Simulation summary

Q: What does HSE06 hybrid DFT give for a (100) slab of Ti5WZn2 in I4/mmm (thickness t = 6.8 Å)?
A: The electron work function is 4.44 eV.